DFT results

Q: What does LAK on r2SCAN geometries give for an O atom (bonded to 4 In; 3.85 Å from the defect) at an O vacancy (charge +2; the missing O was bonded to 3 In; nearest metals In at 2.2 Å, In at 2.4 Å, In at 2.6 Å, In at 3.0 Å and In at 3.4 Å) in In₂O₃ (amorphous) (remark: such values missed their lab check; a learned potential made the glass)?
A: The ¹⁷O QCC (C_Q) is -3.22 MHz.

Task: estimate the PBEsol on HSE06 geometries result for Mg on Ga's site next to Mg on Ga's site in beta-Ga2O3 (C2/m) (charge +1, spin 3/2, on the Ga site with 6 O at a mean 2.00 Å and the Ga site with 6 O at a mean 2.00 Å, about C1 symmetry, nucleus: O with 2 Ga at 1.90 Å and 1 Mg at 2.11 Å, 4.93 Å from the atom with the most spin).
Answer: a_iso(¹⁷O) -11.0 MHz, axial component of the ¹⁷O hyperfine tensor, (A∥ − A_iso)/2 -23.2 MHz, nuclear quadrupole coupling constant of ¹⁷O -3.71 MHz and integrated spin magnetization in the atom's Voronoi volume 0.451 electrons